Computed values

crystal, symmetry, case, functional, result
HfVSiGe, Pmm2, +3.6% biaxial strain in the (001) plane, DFT-PBEsol, longest Hf bond length in the first coordination shell 3.068 angstrom; relative change in the (001) interplanar spacing -3.482 %
NbHf3S8, "P2/m, No. 10", uniaxially strained by -1.5% along [010], r2SCAN+D3(BJ), longest Hf bond length in the first coordination shell 2.540 angstrom; mean strain normal to the load axis 0.255 %
V2Zr4HfN7, "Cm, No. 8", under biaxial strain of +2% in the (001) plane, DFT-PBEsol, longest Hf bond length in the first coordination shell 2.335 angstrom; relative change in the (001) interplanar spacing -1.205 %
Ti3Hf3N4O6, "Cm, No. 8", under biaxial strain of -1.2% in the (001) plane, DFT-r2SCAN, longest Hf bond length in the first coordination shell 2.208 angstrom; relative change in the (001) interplanar spacing 0.854 %